DFT results

an O vacancy in amorphous InGaZnO4 (cooled at 3 K/ps) (mean over O sites bonded to 1 In + 1 Ga + 2 Zn) was studied in r²SCAN (remark: a learned potential made the glass; not checked against measurements), where its energy relative to the average O site (charge +2) equals 0.12 eV.